r2SCAN+rVV10 run on amorphous SiO2 with one OH group to six Si (modelled as Si36O75H6), reaction Si-OH + HF → Si-F + H2O of one molecule with one Si-OH bond, at one 1.61 Å bond picked as typical, with the attacked Si bonded to 4 O, and the leaving O to 1 H and 1 Si at an angle of 127° to the bond, with the molecule beside it, before it reacts (remark: the glass is a bond-switching model) finished: Si–O distance for the scissile bond (attacked to departing atom) = 1.64 Å, distance from the molecule-derived F to the attacked Si site = 3.66 Å, distance d(F–H) between the molecule's F and the H being transferred = 0.96 Å, distance between the leaving O and the transferred H = 1.63 Å
r2SCAN+rVV10 run on Si₃₂C₁₆O₄₈H₃₂ model of organosilicate glass (SiCOH) in which one bridge in four is CH₂, reaction Si-O + HCl → Si-Cl + H-O of one molecule with one Si-O bond, representative site, bond length 1.62 Å, first shell of attacked Si: 3 O + 1 C, first shell of leaving O: 2 Si at 142° to the bond, transition-state value (remark: the glass is a bond-switching model; the highest of 2 saddles; the attacked bond doesn't fully break; a higher saddle may lie on the way) finished: Si–O distance for the scissile bond (attacked to departing atom) = 1.75 Å, distance from the molecule-derived Cl to the attacked Si site = 2.66 Å, distance d(Cl–H) between the molecule's Cl and the H being transferred = 3.78 Å, distance between the leaving O and the transferred H = 1.01 Å